Simulation summary

[optB88-vdW//rev-vdW-DF2] dissociation of adsorbed CH3OH to adsorbed CH3 and OH on the Ru(0001) surface with PF3 preadsorbed at a coverage of 2.9 nm⁻², 1.02 nm² cell (remark: the same calculation in rev-vdW-DF2 missed its lab check on clean surfaces' barriers; the program warned about an electronic state): Ea from the adsorbed reactant = 1.67 eV, ETS − E(separately adsorbed products) = 2.33 eV, apparent activation energy relative to the gas-phase reactant = 0.67 eV, difference in gas-referenced transition-state energy between the covered and clean surfaces (covered − clean) = -0.21 eV
[optB88-vdW//rev-vdW-DF2] elementary step CF3CO* → CCF3* + O* on O-covered Ir(111) with 5.8 preadsorbed O atoms per nm², 1.03 nm² cell (remark: the same calculation in rev-vdW-DF2 missed its lab check on clean surfaces' barriers; the barrier may be too high, as the path starts above the reactants' lowest state): Ea from the adsorbed reactant = 1.96 eV, ETS − E(separately adsorbed products) = 1.68 eV, difference in gas-referenced transition-state energy between the covered and clean surfaces (covered − clean) = 0.75 eV